Simulation summary

Zn2SnS4 in I-4 by evGW0 => computed band gap 3.17 eV